First-principles data

formula  space group  functional  reflectance (λ = 450 nm) [%]  reflectance (λ = 550 nm) [%]  reflectance (λ = 633 nm) [%]  reflectance (λ = 650 nm) [%]
monoclinic Au$_5$Hf  C2/m, No. 12  DFT (r2SCAN)  45  47  51  52
monoclinic ZnPt$_2$Sr$_2$  C2/c, No. 15  DFT (r2SCAN)  42  47  49  49